Computed values

## CaAl(HAsO4)(AsO4)·2H2O(011) surface [P21, No. 4]
r²SCAN+rVV10 results
surface energy γ: 0.7 J/m²